{"formula": "MnPdNi₄", "sg": "P1̄", "xc": "PBEsol+DMFT", "largest persistent d-electron local moment in the paramagnet [μ_B]": 3.622, "largest instantaneous d-shell moment m_inst [μ_B]": 3.763}
{"formula": "TiPtAuCu", "sg": "I4̄m2", "case": "(100) facet, 7.8 Å thin film", "xc": "r2SCAN", "E_vac − EF [eV]": 5.04}